Simulation summary

When pyrite-type P2Pt (Pa-3) (+3% isotropic strain within the (001) plane) is calculated with GGA-PBEsol, the density is 8.805 g/cm³, the mean distance to the nearest neighbour is 2.275 Å, the shortest distance from P to its first shell of neighbours is 2.214 Å, the longest distance from P to its first shell of neighbours is 2.448 Å and the strain normal to the (001) plane is -0.993 %. In experiments on unstrained P2Pt (Pa-3), the density is 9.238 g/cm³ (300 K). When Zn6SSe5 (P3m1) is calculated with PET-OMat-S (machine-learned potential), the elastic constant C44 is 23.56 GPa, the Poisson's ratio (Hill average) is 0.291, the longitudinal speed of sound in a polycrystal is 4.356 km/s, the transverse speed of sound in a polycrystal is 2.364 km/s and the elastic Debye temperature is 275.8 K. We ran GGA-PBEsol on a sheet of Ta2PdSe6 (+0.8% uniaxial strain in its plane, at right angles to a shortest lattice vector) and found that its transverse strain in the plane is -0.103 %. We ran r²SCAN on Co2PtPd (Cmmm) and found that its magnetic moment is 1.2 μB per atom. We ran PET-OMat-S (machine-learned potential) on wurtzite GeSi (P6_3mc) (+2.4% isotropic strain within the (10-10) plane) and found that its lowest optical phonon at the zone centre (negative if imaginary) is 76.51 cm⁻¹. We ran PET-OMat-S (machine-learned potential) on monoclinic Si4Ti3V (Pm) (external pressure of 10 GPa) and found that its volume is 14 Å³ per atom. When trigonal Al2As6Ga3In (P3m1) (+1% isotropic strain within the (11-20) plane) is calculated with r²SCAN, the strain normal to the (11-20) plane is -0.556 %. We ran MS2 on L12 FePt3 (remark: not the ground state) and found that its magnetic moment is 1.1 μB per atom. In experiments on FePt3 (disordered, Fm-3m), the saturation moment per atom is 1 μB (disordered by plastic deformation, 24.9 at.% Fe). We ran PET-OMat-S (machine-learned potential) on Pd2PSb2I (P21) and found that its bulk modulus is 78 GPa. We ran GLLB-SC on paraelectric LiNbO3 (R-3c) (-1.5% biaxial strain in the (11-20) plane) and found that its calculated smallest direct gap is 5.050 eV. Experimentally, unstrained LiNbO3 (R3c) has a smallest direct gap of 4.3 eV (single crystal, 298 K, direct transition). When RbNaH2O2 (Pm) is calculated with GGA-PBE, the formation energy is -1.3 eV per atom. When trigonal CMoNZr (P3m1) is calculated with SCAN (remark: doubtful: it includes the strain energy of another functional's geometry), the formation energy is -0.5 eV per atom.